Compound	Symmetry	Case	Functional	Remark	Result
Cd9YCe2	Immm, orthorhombic	-	DFT (PBEsol)	-	mean atomic volume 22.5 A^3/atom
Co5Ba5O14	P-3m1, trigonal	La at the Ba position (6-fold site), 1 out of 5	DFT (PBEsol)	-	substitution energy -1.87 eV
AlCu4Hf	F-43m, cubic	Ag at the Cu position, 1 out of 16	mBEEF	-	average DOS within approximately ±0.4 eV of the Fermi level 0.425 states/eV per atom
CuCo4Ru3	Cm, monoclinic	-	HSE06 hybrid DFT	-	computed bandgap 0.00 eV
Hf3O	P6322	F substituting for O, 1 in 6	DFT-LDA	-	average DOS within approximately ±0.4 eV of the Fermi level 0.565 states/eV per atom
Al2Ti6C	Fm-3m, cubic	-	HSE06 hybrid DFT	-	computed bandgap 0.00 eV
Ga2Co5Mn	I4/mmm, tetragonal	(100) facet, film 8.0 angstroms in thickness	HSE06 hybrid DFT	doubtful: it includes the strain energy of another functional's geometry	γ_surf 1.54 J/m2
Al3Ga2P4As	Imm2, orthorhombic	(010) facet, film 3.9 angstroms in thickness	HSE06 hybrid DFT	-	computed bandgap 2.79 eV
RhMgSb	F-43m, cubic	Sn at the Mg position, 1 out of 8	DFT (PBEsol)	-	average DOS within approximately ±0.4 eV of the Fermi level 0.561 states/eV per atom
AuAgCaGeS2Se2	C2, monoclinic	-	HSE06 hybrid DFT	-	average distance from Ag to its 2 nearest neighbors 2.531 Å
RuIrNi2Al4	R-3m	-	MACE-MPA-0 (machine-learned potential)	-	polycrystalline shear modulus in the Voigt-Reuss-Hill approximation 72.31 GPa; aggregate Young's modulus Y (VRH) 193.4 GPa; c11 325.3 GPa; c12 148.2 GPa; c13 121.4 GPa; c33 349.8 GPa
α-PbO2-type tin(IV) oxide	-	B at the Sn position, 1 out of 8	r2SCAN meta-GGA	-	a 4.599 Å; unit-cell edge length b 5.826 Å; unit cell dimension c 5.183 Å; avg. dopant–NN distance (6 neighbors) 2.070 Å; relative variation of the volume per atom -2.606 %
W3MoSe6Te2	Cm	Cl substituting for Te, 1 in 4	TPSS	doubtful: it includes the strain energy of another functional's geometry	substitution energy 0.06 eV
Ga3Co2Mn	P4/mmm, tetragonal	(110) facet, film 7.8 angstroms in thickness	r2SCAN meta-GGA	doubtful	net magnetic moment μ 0.71 Bohr magnetons per atom
In2Ag2GeO6	C2/m, monoclinic	-	r2SCAN+D3(BJ)-ATM	-	heat of formation -1.35 eV per atom
Cu2Ni5Co3	P3m1, trigonal	Pt at the Ni position (site 2 of 5), doped with 20% platinum	optB86b-vdW	-	average DOS within approximately ±0.4 eV of the Fermi level 1.088 states/eV per atom; spin polarization near the Fermi level -64.42 %; total magnetic moment per cell 7.927 μ_B; highest spin magnetic moment among all atomic sites 1.773 μ_B